Calculated properties

Q: What does scalar-relativistic LDA give for an isolated neutral He–Bi atom pair (collision: head-on, energy: CM frame, electronic state: lowest found) (remark: not checked against measurements; lacks spin-orbit coupling, which matters here)?
A: The minimum internuclear distance at a collision energy of 1 eV is 2.079 Å, the minimum internuclear distance at a collision energy of 3 eV is 1.568 Å, the minimum internuclear distance at a collision energy of 10 eV is 1.245 Å, the minimum internuclear distance at a collision energy of 30 eV is 0.986 Å and the minimum internuclear distance at a collision energy of 100 eV is 0.716 Å.

Task: estimate the scalar-relativistic ωB97M-V result for an isolated neutral Ne–As atom pair (collision: head-on, energy: CM frame, electronic state: lowest found) (remark: not checked against measurements).
Answer: minimum internuclear distance at a collision energy of 1 eV 2.193 Å, minimum internuclear distance at a collision energy of 3 eV 1.788 Å, minimum internuclear distance at a collision energy of 10 eV 1.378 Å, minimum internuclear distance at a collision energy of 30 eV 1.114 Å, minimum internuclear distance at a collision energy of 100 eV 0.868 Å and minimum internuclear distance at a collision energy of 300 eV 0.654 Å

Q: What does scalar-relativistic r2SCAN give for an isolated neutral Na–Au atom pair (collision: head-on, energy: CM frame, electronic state: lowest found) (remark: not checked against measurements)?
A: The minimum internuclear distance at a collision energy of 1000 eV is 0.544 Å and the minimum internuclear distance at a collision energy of 3000 eV is 0.3737 Å.

Task: estimate the scalar-relativistic ωB97M-V result for an isolated neutral F–Xe atom pair (collision: head-on, energy: CM frame, electronic state: lowest found) (remark: not checked against measurements).
Answer: minimum internuclear distance at a collision energy of 1000 eV 0.4917 Å and minimum internuclear distance at a collision energy of 3000 eV 0.3238 Å